* Y4N2Br5Cl (Cm, monoclinic): r2SCAN meta-GGA CBM effective mass 1.24 m_0
* BeCd2Zn2Se5 (Imm2, orthorhombic): GGA-PBEsol CBM effective mass 0.10 m_0
* MgIn2HfO6 (R3, rhombohedral): SCAN CBM effective mass 0.33 m_0
* BaSrZn2O2S2 (P3m1, trigonal): r2SCAN+D3(BJ) CBM effective mass 0.27 m_0
* CaSb2TiO6 (R3, rhombohedral): rev-vdW-DF2+U CBM effective mass 1.09 m_0
* Ga2Al2Te3S3 (Cm, monoclinic): DFT-LDA (remark: doubtful) CBM effective mass 0.34 m_0
* BaCuO4 (P-1, triclinic): MS0 (remark: doubtful) CBM effective mass 2.04 m_0
* BaPO3 (Fm-3m): DFT-LDA CBM effective mass 0.33 m_0
* Mg3Hg2O5 (R-3m, rhombohedral): GGA-PBEsol CBM effective mass 0.17 m_0
* BeCdSe2 (Pmn21, orthorhombic): GGA-PBEsol CBM effective mass 0.15 m_0
* Ba2CaSrNb2O9 (P-3m1): HSE06 hybrid DFT CBM effective mass 0.87 m_0
* Li2CdI4 (Cmmm, orthorhombic): DFT-LDA CBM effective mass 0.42 m_0
* NaCu2Ag3Cl6 (C2): GFN1-xTB (tight binding) CBM effective mass 0.73 m_0
* AgAlSnTe4 (I-4, tetragonal): BEEF-vdW CBM effective mass 0.41 m_0
* SrLa2TiO6 (R-3, rhombohedral): r2SCAN meta-GGA (remark: doubtful) CBM effective mass 2.00 m_0
* Mg4CdTe5 (R3m, rhombohedral): GGA-PBEsol CBM effective mass 0.14 m_0
* Cs2NaAsBr5Cl (I4mm, tetragonal): r2SCAN meta-GGA CBM effective mass 0.45 m_0
* Ca3GaAsO3 (P63/mmc): r2SCAN+D4 CBM effective mass 0.21 m_0
* KAgZrF6 (P312, trigonal): DFT-LDA CBM effective mass 0.69 m_0
* Zr3GeO8 (Pmmm): BEEF-vdW CBM effective mass 0.35 m_0
* RbRhO2 (R-3m, rhombohedral): M11-L CBM effective mass 1.02 m_0
* Ga4Se3S (P63mc, hexagonal): r2SCAN+D3(BJ) (remark: doubtful) CBM effective mass 0.18 m_0
* ZrSnPtS4Se2 (Cm): DFT-LDA CBM effective mass 0.68 m_0
* Rb2Ag2ThO4 (C2/m, monoclinic): r2SCAN meta-GGA CBM effective mass 0.61 m_0